Formula	Space group	Method	Energy of formation [eV/atom]
hexagonal ordered Mo₀.₅W₀.₅Co₃	P6̄m2	PBEsol	-0.12